DFT results

BN: monolayer hexagonal BN with 2 C and 1 Si added, and 1 B and 1 N removed, structure 28e945; PBEsol; energy from the start: -0.94 eV
Al2O3: α-Al2O3 with 1 C, 1 Mg and 2 H added, and 2 Al removed, in charge state +2, structure 19db26; PBEsol; energy from the start: -7.51 eV
SiC: 4H-SiC with 3 C and 1 O added, and 2 Si removed, structure a9df2a; PBEsol; energy from the start: -6.21 eV
Si: the Si(001) surface with 2 Br and 1 H added, and 2 Si removed, structure f0d7d9; PBEsol; energy from the start: -2.47 eV
GaN: the GaN(10−10) surface with 4 Mg added and 3 Ga removed, structure 57dd98; PBEsol; energy from the start: 0.30 eV
MoS2: monolayer MoS2 with 2 C and 1 O added, and 2 S removed, structure 3b6c63; PBEsol; energy from the start: -1.04 eV
Ge: germanium with 1 B, 1 C and 1 H added, and 2 Ge removed, structure 8544f3; PBEsol; energy from the start: 0.12 eV
GaAs: GaAs with 1 B and 2 H added, and 1 Ga removed, in charge state −2, structure 2fd224; DFT-r2SCAN; energy from the start: -1.65 eV
SiO2 (α-quartz) + 1 O + 1 H (net charge +1, structure no. 447210); PBEsol; energy from the start: -0.26 eV
WS2: monolayer WS2 with 4 O added and 1 S removed, structure 87910e; DFT-r2SCAN; energy from the start: -5.79 eV
Cu: the Cu(111) surface with 2 C and 2 O added, and 1 Cu removed, structure d2c267; PBEsol; energy from the start: -0.29 eV
HfO2: the (−111) surface of monoclinic HfO2 with 2 F and 2 H added, and 1 O removed, structure 0ba8e0; PBEsol; energy from the start: -2.00 eV